DFT results

crystal; symmetry; theory; E_form [eV atom⁻¹]
Ni2CaB2; C2/c; r2SCAN; -0.41
Au2PdNi; P4/mmm; r2SCAN; 0.01
Co2Y3Ge3; Cmcm; r2SCAN; -0.73
Na2CuF4; P21/c; r2SCAN+U; -2.54
PaLi4Se4; C2/m; r2SCAN; -1.51
Al3Co5; Cmmm; r2SCAN; -0.38
Ca2SrTeO6; P2_1/c; r2SCAN; -2.56
HfTaAlC; P-6m2; r2SCAN; -0.69